Computed values

LiMgP7 (#198) by r²SCAN+rVV10 => ΔHf -0.34 eV/atom
W2RuB12 (Immm) by SCAN => ΔHf -0.05 eV/atom
titanium dioxide (#227) by r²SCAN => ΔHf -3.19 eV/atom [expt.: TiO2 (rutile, P42/mnm): formation enthalpy -944 kJ/mol, or -3.261 eV/atom (298 K)]
MoTc6Co (#187) by r²SCAN => ΔHf 0.10 eV/atom